When a dilute Au solute in Co8Ir (I4/mmm) is calculated with r²SCAN, the heat of solution of Au is 0.69 eV, the heat of solution of Au at saturation is 0.69 eV and the change of volume by one atom of Au is 1.7 Å³.